DFT results

Calculations on a Ga atom (bonded to 4 O at 1.82 to 1.89 Å) (the 5th highest in coupling of 5 such) in amorphous In-Ga-O with In:Ga = 1:5 (pristine structure from quench run 6) with LAK on r²SCAN geometries (remark: such values missed their lab check; a learned potential made the glass) yield a nuclear quadrupole coupling constant C_Q of ⁷¹Ga of -17.6 MHz.
Calculations on a Ga atom (bonded to 4 O at 1.85 to 1.89 Å) in amorphous Ga-Zn oxide (Ga:Zn = 5:1) (defect-free, quenched sample 6) with r²SCAN with semicore states (remark: such values missed their lab check; a learned potential made the glass; the sign means little, as η is near 1) yield a nuclear quadrupole coupling constant C_Q of ⁷¹Ga of -16.6 MHz.
With HSE06 on r²SCAN geometries, we obtain for a Ga atom (bonded to 5 O; 3.69 Å from the defect) at an O vacancy holding one H (charge -1; as H on metal; the missing O was bonded to 3 Ga; nearest metals Ga at 1.4 Å, Ga at 1.7 Å, Ga at 2.1 Å, Ga at 3.1 Å and Ga at 3.5 Å) in Ga₂O₃ with an amorphous structure (remark: such values missed their lab check; a learned potential made the glass; metals trap two of the electrons; the sign means little, as η is near 1) a nuclear quadrupole coupling constant C_Q of ⁷¹Ga of -19.4 MHz.
With HSE06 on r²SCAN geometries, we obtain for a Ga atom (bonded to 4 O; 3.22 Å from the defect) at interstitial H (charge +1; as a hydroxyl; nearest metals Ga at 2.3 Å, In at 2.8 Å, Ga at 3.0 Å, Zn at 3.1 Å and Ga at 3.2 Å) in amorphous 1:4:1 indium-gallium-zinc oxide (remark: such values missed their lab check; a learned potential made the glass; includes a lasting rearrangement of the glass) a nuclear quadrupole coupling constant C_Q of ⁷¹Ga of 9.2 MHz.